Calculated properties

HSE12 predicts that substitutional gadolinium on the calcium site in Ca₂O₇Ru₂ (I4₁/amd, tetragonal) (1 in 8) (remark: doubtful: the run may have ended in a false, metastable or unconverged electronic or spin state) has a cell spin magnetic moment of 4 Bohr magnetons.

HSE predicts that Ta4V4FeCo3 (P422) has a calculated energy band gap of 0.00 eV.

GGA-PBEsol gives a neutral O vacancy (site 1 of 3) in Ca2AlNbO6 (P21/c) (40-atom cell, from the pure elements) an E_form of 6.53 eV.

mBEEF gives the In₂Mg₆Zn (101̄0) surface (P6̄2m, hexagonal) (7.0 Å film) an average DOS within approximately ±0.2 eV of the Fermi level of 0.430 states/eV per atom.

HSE predicts that the F₂O₂Rb (100) surface (C2/m, monoclinic) (10.0 Å film) has a vacuum work function of 6.72 eV.

HSE gives the (010) surface of Ni3Cu (C2/m) (4.9 Å film) (remark: doubtful) a vacuum work function of 4.08 eV.

HISS gives the BaS₄Ti (001) surface (C2/c, monoclinic) (11.1 Å film) an ionization energy of 6.14 eV.

GGA-PBEsol predicts that BiGaIr₂Nb₂ (I4̄2d, tetragonal) has a hole effective mass m_h* harmonically averaged over directions of 0.464 mₑ.

r2SCAN+D3(BJ) gives substitutional tantalum on the hafnium site (site 3 of 4) in Hf₄SSe₃Te₄ (Pm, monoclinic) (1 in 8) a substitution energy of 2.27 eV.

r²SCAN gives the B₂CNdRh₂ (100) surface (I4/mmm, tetragonal) (3.8 Å film) a calculated energy band gap of 0.00 eV.

r²SCAN gives Li substituting for Zn in B2 YZn (Pm-3m) (1 in 16) a substitution energy of 0.82 eV.

HISS gives a neutral Zn-on-Ga antisite in RhZn2Ga (P63/mmc) (32-atom cell) an average DOS within approximately ±0.4 eV of the Fermi level of 0.367 states/eV per atom.

HSE gives substitutional gallium on the tin site (next to 11 Ag and 1 Sn) in Ag₈Sn₃ (C2/m, monoclinic) (1 in 9) an average DOS within approximately ±0.4 eV of the Fermi level of 0.256 states/eV per atom.

r²SCAN predicts that a neutral vacancy on the oxygen sublattice in B₂GeMgO₆ (R3̄, rhombohedral) (40-atom cell, from the pure elements) has an E_form of 5.97 eV.

r²SCAN predicts that silver gallate (I4̄2d, tetragonal) has a heat of formation of -1.35 eV atom⁻¹.

HSE predicts that BiO₆SbSr₂ (R3, rhombohedral) (remark: doubtful: the cell and its end members may not have kept one structure) has a mixing energy relative to SrBiO₃ and SrSbO₃ in the R3 structure of -149.7 meV/atom.

GGA-PBEsol gives Ba₄O₁₂Ru₃Zr (R3̄m, rhombohedral) a net magnetic moment μ of 0.16 μ_B/atom.

GGA-PBEsol gives the Al₇Zn₂ (101̄0) surface (P3̄1m, trigonal) (8.5 Å film) an average DOS within approximately ±0.2 eV of the Fermi level of 0.322 states/eV per atom.

r²SCAN predicts that the (110) surface of Ti2NbZn3 (P4/mmm) (6.0 Å film) has a surface energy of 2.00 J/m2.

LDA gives AuPd₂Zn₃ (P4/mmm, tetragonal) an average DOS within approximately ±0.4 eV of the Fermi level of 0.304 states/eV per atom.

r²SCAN gives substitutional nickel on the cobalt site (3-fold site) in Co₂O₄Rb₅ (P1̄, triclinic) (1 in 8) a lattice parameter along the a axis of 6.991 Å, a lattice constant b of 9.208 Å, a c of 9.543 Å, an average nearest-neighbor distance at the 3-coordinate dopant site of 1.888 Å and a relative change in volume per atom of -0.256 %.

r²SCAN gives AlTi₅ (Cmmm, orthorhombic) a heat of formation of -0.17 eV atom⁻¹.

PET-OMAD-S+D3(BJ) (machine-learned potential) predicts that As₂Cs₄Mg (R3̄m, rhombohedral) has a C44 of 6.41 GPa, a ν_H of 0.292, a speed of sound (longitudinal, polycrystalline) of 2.476 km/s, a polycrystalline transverse sound velocity of 1.343 km/s and a Debye temperature derived from elastic moduli of 126.7 K.

r²SCAN gives Ba₃CaSe₃Te (Amm2, orthorhombic) (remark: doubtful) an average electron effective mass of 0.42 mₑ.